DFT results

At the DFT (r2SCAN) level, silicon at the bismuth position (Si_Bi) in monoclinic ScBi2AlO6 in P2_1/c (substitution level 1/8) (remark: doubtful) shows a substitution energy E_sub of -2.2 eV.